## Ag4TiSc (P4/mmm)
r2SCAN meta-GGA results
d ln μ/d ln V of the magnetic moment μ: 1.71
bulk modulus (K): 108 GPa

## Pd9Fe2Hf (P4/mmm)
r2SCAN meta-GGA results
d ln μ/d ln V of the magnetic moment μ: 0.06
bulk modulus (K): 187 GPa